Calculated properties

When the (10-14) surface of Ca3Mg2Ni13 (space group R-3m) is calculated with r2SCAN, the γ$_{surf}$ is 1.58 J/m².

We ran r2SCAN on OsY$_3$ (space group Pnma) and found that its average volume per atom is 26.9 Å³ per atom.

We ran diffusion Monte Carlo on cohesion (with LDA's fixed nodes) on walstromite (BaCa$_2$O$_9$Si$_3$) and found that its cohesive energy E$_{coh}$ from diffusion quantum Monte Carlo is 6.31 eV atom⁻¹.

When the (0 0 1) surface plane of Fe$_5$Mn (space group P4/mmm) is calculated with r2SCAN, the γ$_{surf}$ is 1.81 J/m².

When Sn$_3$ZnZr$_5$ (space group P6$_3$/mcm) is calculated with r2SCAN, the magnetic moment is 0.00 Bohr magnetons per atom.

When Sr3Sc4O9 (space group R3) is calculated with diffusion Monte Carlo on cohesion (with LDA's fixed nodes), the cohesive energy E$_{coh}$ from diffusion quantum Monte Carlo is 6.37 eV atom⁻¹.

We ran r2SCAN+rVV10 on AlIn$_3$P$_4$ (space group P$\bar{4}$3m) and found that its bulk elastic modulus is 76 GPa.

We ran r2SCAN+DMFT at 600 K with a fixed double counting, paramagnetic on C$_2$TiV$_2$ (space group Immm) and found that its DMFT spectral gap in the paramagnetic state is 0.0 eV, its DMFT quasiparticle mass enhancement m*/m$_b$ is 1.18, its instantaneous local moment from dynamical mean-field theory is 1.736 μB and its long-time local moment from DMFT is 0.07 μB.

We ran r2SCAN on the (11$\bar{2}$2) surface plane of PbSb2O6-type CaO$_6$Sb$_2$ and found that its γ$_{surf}$ is 1.17 J/m².

When Na3BS3 (space group C2/c) is calculated with r2SCAN, the magnetic moment is 0.00 Bohr magnetons per atom.

When the (3 1 1) surface plane of O$_6$SnTi$_2$ (space group Pbcn) is calculated with r2SCAN+U+rVV10, the γ$_{surf}$ is 1.42 J/m².

When matlockite-type BrCaH is calculated with the RPA on formation and cohesion (on r2SCAN's orbitals), the RPA atomization energy per atom is 3.21 eV atom⁻¹ and the RPA formation energy is -1.53 eV atom⁻¹.

When NaLi2Bi (space group Fm-3m) is calculated with HSE06, the calculated E$_{gap}$ is 0.84 eV.

When the (0001) surface plane of Ni$_3$Ti$_7$ (space group P6$_3$mc) (spin polarization neglected) is calculated with r2SCAN, the γ$_{surf}$ is 2.27 J/m².

When Cu$_2$Li (space group Fd$\bar{3}$m) is calculated with r2SCAN, the enthalpy of formation is -0.04 eV atom⁻¹.

We ran PBEsol+DMFT at 600 K with a fixed double counting, paramagnetic on Al$_7$Co$_2$Fe$_2$ (space group R$\bar{3}$m) (double counting: fixed, bands: pbesol, kelvin: 600) and found that its DMFT spectral gap in the paramagnetic state is 0.0 eV, its DMFT quasiparticle mass enhancement m*/m$_b$ is 2.35, its Sommerfeld constant per formula unit calculated within DMFT is 45.8 mJ/(mol K²), its maximum persistent local magnetic moment along one axis in the paramagnetic state (DMFT) is 1.11 μB and its largest single-axis instantaneous local moment from dynamical mean-field theory is 1.91 μB.